a mean-field microkinetic model on optB88-vdW//rev-vdW-DF2 (worse than guessing on published processes) run on thermal ALD of ZrAl3 on Al-terminated D023-ZrAl3(110) from Zr(N(CH3)2)3Cp, then AlH3(N(CH3)3), doses: 10 Pa for 2 s then 100 Pa for 10 s, with 5 s purges (remark: this model missed its lab check; the model has no sink for the precursor's carbon, so any that stays limits growth; the cycles deposit an excess of the co-reactant's metal, with solid Al4C3 favoured; the co-reactant alone keeps depositing its own metal) finished: net number of Al atoms deposited per unit area per cycle at 100 °C = 570 atoms/nm², net number of Zr atoms deposited per unit area per cycle at 100 °C = 0.00 atoms/nm², net number of Al atoms deposited per unit area per cycle at 200 °C = 98000 atoms/nm², net number of Zr atoms deposited per unit area per cycle at 200 °C = 0.00 atoms/nm²
a mean-field microkinetic model on r2SCAN+rVV10//rev-vdW-DF2 (worse than guessing on published processes) run on RuAl thermal ALD with alternating RuCl4 and Al(C2H5)3 pulses, RuCl4 first, on RuAl(110) with mixed Al–Ru termination, doses: 10 Pa for 2 s then 100 Pa for 10 s, with 5 s purges (remark: this model missed its lab check; growth from the precursor alone may be false; the precursor may be bound too weakly, as this method favours another spin; the slab's lower magnetic state isn't used; no growth of RuAl, with solid C favoured; that may be false, as this functional puts deposition too far uphill) finished: net number of Al atoms deposited per unit area per cycle at 100 °C = 0.00 atoms/nm², net number of Ru atoms deposited per unit area per cycle at 100 °C = 0.00 atoms/nm²
a mean-field microkinetic model on optB88-vdW//rev-vdW-DF2 (worse than guessing on published processes) run on thermal ALD of CoAl on Al/Co-terminated CoAl(110) from Co(tmeda)Cl2, then AlH3(N(CH3)3), doses: 10 Pa for 2 s then 100 Pa for 10 s, with 5 s purges, tmeda: tetramethylethylenediamine (remark: this model missed its lab check; the model has no sink for the precursor's carbon, so any that stays limits growth; the cycles deposit an excess of the co-reactant's metal, off the film's composition, with solid C favoured; the co-reactant alone keeps depositing its own metal) finished: net number of Al atoms deposited per unit area per cycle at 300 °C = 4.3e+06 atoms/nm², net number of Co atoms deposited per unit area per cycle at 300 °C = 1.7 atoms/nm², net number of Al atoms deposited per unit area per cycle at 400 °C = 1.1e+07 atoms/nm², net number of Co atoms deposited per unit area per cycle at 400 °C = 0.95 atoms/nm²
a mean-field microkinetic model on optB88-vdW//rev-vdW-DF2 (worse than guessing on published processes) run on thermal ALD of CuAl on Al/Cu-terminated η2-CuAl(001) (axes b < c < a) from [CuI]3, then Al(CH3CH(CH2)CH3)3, doses: 10 Pa for 2 s then 100 Pa for 10 s, with 5 s purges (remark: this model missed its lab check; growth may be false or begin too cold, as the functionals may put it too far downhill; growth from the precursor alone may be false; unlimited, CVD-like growth from an endless supply of gas, off the film's composition, with solid CuI favoured; the amount may depend on the film's assumed reach; the co-reactant alone keeps depositing its own metal) finished: net number of Al atoms deposited per unit area per cycle at 200 °C = 29000 atoms/nm², net number of Cu atoms deposited per unit area per cycle at 200 °C = 220 atoms/nm²
a mean-field microkinetic model on RPBE//rev-vdW-DF2 (worse than guessing on published processes) run on Ni2Al3 growth by thermal ALD on the aluminum-terminated (10-11) surface of Ni2Al3 with Ni(CH2CHCH2)2 as the first precursor and AlH3(N(CH3)3) as the second, doses: 10 Pa for 2 s then 100 Pa for 10 s, with 5 s purges (remark: this model missed its lab check; growth from the precursor alone may be false; the precursor already loosens a ligand as it lands; the model has no sink for the precursor's carbon, so any that stays limits growth; the cycles deposit an excess of the co-reactant's metal, off the film's composition; the co-reactant alone keeps depositing its own metal; not yet steady) finished: net number of Al atoms deposited per unit area per cycle at 200 °C = 1.1e+06 atoms/nm², net number of Ni atoms deposited per unit area per cycle at 200 °C = 2.1 atoms/nm²